With GFN1-xTB (tight binding), we obtain for SnSi (Pmma) (-3% biaxial strain in the (010) plane, other dimensions held) an E(ε) − E(0) of 24.83 meV per atom and an avg. in-plane stress (+ = tension) of -5.223 GPa. With DFT (PBE), we obtain for monoclinic ScInAl2N4 (P2/m) ((001) plane strained biaxially by -2%) an E(ε) − E(0) of 13.92 meV per atom and an avg. in-plane stress (+ = tension) of -10.94 GPa. With PET-OMat-S (machine-learned potential), we obtain for hexagonal ThSi (P6_3/mmc) (uniaxial [0001] strain of -1.5%) an E(ε) − E(0) of 4.365 meV per atom and a tension-positive uniaxial stress of -2.952 GPa. Calculations on YCr6Ge6 (P6/mmm) (-0.5% uniaxial strain along [0001]) with PET-OMAD-S (machine-learned potential) yield an E(ε) − E(0) of 0.406 meV per atom and a tension-positive uniaxial stress of -1.794 GPa. Calculations on GeSi3 (C2/m) (+1.5% uniaxial strain along [100], other dimensions held) with MACE-MPA-0 (machine-learned potential) yield an E(ε) − E(0) of 2.315 meV per atom and a tension-positive uniaxial stress of 2.317 GPa. With SevenNet-0 (machine-learned potential), we obtain for FeNiHf2O6 (R3) (+3% biaxial strain in the (0001) plane) an E(ε) − E(0) of 16.59 meV per atom and an avg. in-plane stress (+ = tension) of 7.575 GPa. Calculations on monoclinic In2Ge2O7 (uniaxial [001] strain of -0.5%) with DFT (PBEsol) yield an E(ε) − E(0) of 0.167 meV per atom and a tension-positive uniaxial stress of -0.656 GPa. With PBE+D3(BJ), we obtain for CdTeMoO6 (P-421m) (+1.2% biaxial strain in the (001) plane) an E(ε) − E(0) of 1.860 meV per atom and an avg. in-plane stress (+ = tension) of 1.950 GPa.